First-principles data

When Al5Co4Ta (P4/mmm) (+0.5% (001) biaxial strain) is calculated with vdW-DF2, the cell volume per atom is 13.2 Å³/atom.

When C5NbSi3Ti (P3m1) is calculated with PBEsol, the cell volume per atom is 11.6 Å³/atom.

We ran PET-OMat-S (machine-learned potential) on GaSe8Ti3V (R3m) and found that its E_form is -0.98 eV/atom.

We ran rMS-RPBEl on Al3C2NTi9 (P-3m1) (-3.6% (10-10) biaxial strain) and found that its computed VBM–CBM gap is 0.00 eV.

We ran PBEsol on CrMo4Ni (P3m1) and found that its near-Fermi-level density of states (DOS, window half-width ≈ 0.2 eV) is 1.182 states/eV per atom and its spin polarization near EF is -1.33 %.

When Si2W3Zr (Fmm2) is calculated with PBEsol, the near-Fermi-level density of states (DOS, window half-width ≈ 0.2 eV) is 0.774 states/eV per atom.

When MoSiZr (Pnma) is calculated with HSE06, the computed VBM–CBM gap is 0.00 eV.

When ErKS2 (P63/mmc) is calculated with CHGNet 0.3.0 (machine-learned potential), the c44 is 14.76 GPa, the Poisson's ratio from the Hill-averaged bulk and shear moduli is 0.336, the polycrystalline longitudinal sound velocity is 3.746 km/s, the aggregate shear-wave velocity VS is 1.861 km/s and the Debye temperature ΘD from the average sound velocity is 210.2 K.